single Ta atom on unsupported pristine trigonal-prismatic (1H) monolayer MoS<sub>2</sub> at 6% equibiaxial tensile strain, adsorbed state, relaxed / r2SCAN+rVV10 / net spin moment 1 Bohr magnetons
As substituting for In near the interface of HfO<sub>2</sub> with In-terminated InAs(001), 6.7 Å into the InAs from interface 2, the lower cation-terminated (001) face of InAs against HfO2, at a site bonded to 4 As / HSE (remark: one site in one model) / M<sub>tot</sub> (spin) for charge state +2 0.00 Bohr magnetons / nearest-neighbour distance of the As atom (As–As), q = +2 2.489 Å / IAO-based partial atomic charge on As at total charge +2 0.33 e
near-interface N_O plus H in an a-Al<sub>2</sub>O<sub>3</sub>/a-In<sub>3</sub>GaZn<sub>2</sub>O<sub>8</sub> stack, in the amorphous In<sub>3</sub>GaZn<sub>2</sub>O<sub>8</sub>, 6.9 Å away from interface 1 / HSE (remark: one site in one model) / M<sub>tot</sub> (spin) for charge state +1 1 Bohr magnetons / largest local magnetic moment by Hirshfeld analysis, on N, charge state +1 0.61 Bohr magnetons
extra O atom at an interstitial site near the amorphous HfO<sub>2</sub>/amorphous Al<sub>2</sub>O<sub>3</sub> interface, layer: amorphous HfO<sub>2</sub>, distance from interface 2: 4.4 Å, bonded atoms: 1 Hf + 2 O (charge +2), 3 Hf (charge -2) / HSE (remark: one site in one model) / M<sub>tot</sub> (spin) for charge state +1 1 Bohr magnetons / nearest-neighbour distance of the O atom (O–O), q = +1 1.325 Å / IAO-based partial atomic charge on O at total charge +1 -0.13 e / largest local magnetic moment by Hirshfeld analysis, on O, charge state +1 0.52 Bohr magnetons
single C atom interacting with a perfect free-standing monolayer of 1H-WS<sub>2</sub>, as landed / rev-vdW-DF2 on r2SCAN+rVV10 geometries / total magnetic moment 2 Bohr magnetons
interstitial O near the interfaces of Hf<sub>0.5</sub>Zr<sub>0.5</sub>O<sub>2</sub> over SiO<sub>2</sub> on Si(001), 2.8 Å into the amorphous Hf0.5Zr0.5O2 from interface 2, the first interface of SiO2 with Hf0.5Zr0.5O2, bonded to 2 Hf + 1 Zr at charge -2 / HSE (remark: one site in one model; the defect moves or rebonds away from this site) / M<sub>tot</sub> (spin) for charge state -2 0.00 Bohr magnetons / distance from the O atom to its nearest bonded neighbor, Hf, in the -2 charge state 1.993 Å / IAO-based partial atomic charge on O at total charge -2 -0.77 e
carbon on the silicon site near the interface of SiO<sub>2</sub> with the polar faces of 4H-SiC (model 3), 4.1 Å into amorphous SiO<sub>2</sub> from interface 1 (Si face, (0001), of 4H-SiC), site bonded to 4 O / HSE (remark: one site in one model) / M<sub>tot</sub> (spin) for charge state +1 1 Bohr magnetons / distance from the C atom to its nearest bonded neighbor, O, in the +1 charge state 1.261 Å / IAO-based partial atomic charge on C at total charge +1 0.83 e / largest local magnetic moment by Hirshfeld analysis, on O, charge state +1 0.65 Bohr magnetons
extra O atom at an interstitial site near the amorphous HfO<sub>2</sub>/amorphous InGaZn<sub>4</sub>O<sub>7</sub> interface, 1.0 Å inside a-InGaZn<sub>4</sub>O<sub>7</sub> from interface 2, coordinated by 2 O (q = +2) or by 2 Hf and 1 Zn (q = -2) / HSE (remark: one site in one model) / M<sub>tot</sub> (spin) for charge state +1 1 Bohr magnetons / nearest-neighbour distance of the O atom (O–O), q = +1 1.307 Å / IAO-based partial atomic charge on O at total charge +1 -0.29 e / largest local magnetic moment by Hirshfeld analysis, on O, charge state +1 0.57 Bohr magnetons
regular Ge-Ge bond with added H near the interface of nitrided GeO<sub>2</sub> on Ge(001), distance from interface 2 into the Ge: 1.1 Å / HSE (remark: one site in one model; the passivant doesn't stay bonded at the defect; the defect moves or rebonds away from this site; its depth differs with its charge) / M<sub>tot</sub> (spin) for charge state -1 0.00 Bohr magnetons / distance from the H atom to its nearest bonded neighbor, O, in the -1 charge state 0.965 Å / IAO-based partial atomic charge on H at total charge -1 0.39 e
Ni on W's site beside an adatom of H in free-standing monolayer 2H-WSe2 / HSE (remark: the spin is unsure; such sites, shapes and spins missed their lab check) / total spin magnetization for charge state -2 1 Bohr magnetons
As vacancy near the interface of Al<sub>2</sub>O<sub>3</sub> on an As-terminated In<sub>0.5</sub>Ga<sub>0.5</sub>As(001) surface, 3.8 Å deep in In<sub>0.5</sub>Ga<sub>0.5</sub>As, measured from interface 1 (upper As-terminated (001) face of In<sub>0.5</sub>Ga<sub>0.5</sub>As against Al<sub>2</sub>O<sub>3</sub>), 2 Ga + 2 In neighbours / HSE (remark: one site in one model) / M<sub>tot</sub> (spin) for charge state 0 1 Bohr magnetons / minimum Ga-In distance across the vacancy (q = 0) 2.93 Å / largest local magnetic moment by Hirshfeld analysis, on Ga, charge state 0 0.20 Bohr magnetons
interstitial H near the interface of orthorhombic HfO2(100) on amorphous SiO2, 3.5 Å into the orthorhombic HfO2 from interface 1, bonded to 1 O at charge +1, bonded to 3 Hf at charge -1 / HSE (remark: one site in one model) / M<sub>tot</sub> (spin) for charge state +1 0.00 Bohr magnetons / distance from the H atom to its nearest bonded neighbor, O, in the +1 charge state 0.970 Å / IAO-based partial atomic charge on H at total charge +1 0.36 e